Calculated properties

At the r²SCAN, quasi-harmonic to first order level, LaGeBO5 [P31] shows a direction-averaged linear expansion coefficient α_L(300 K) computed with the r2SCAN functional of 4.2 10⁻⁶/K, a r²SCAN mean coefficient of linear thermal expansion (CLTE) between 300 and 1000 K of 5.5 10⁻⁶/K, a r2SCAN Grüneisen parameter γ at 300 K of 0.78 and a thermal pressure coefficient αK_T at 300 K calculated with r²SCAN of 1.77 MPa/K.